HSE06 on r²SCAN geometries run on amorphous In-Ga-Zn oxide (In:Ga:Zn = 1:3:2), O atom (bonded to 1 In, 2 Ga and 1 Zn at 1.89 to 2.36 Å), defect-free, quenched sample 2 (remark: such values missed their lab check; a learned potential made the glass) finished: ¹⁷O C_Q = 3.89 MHz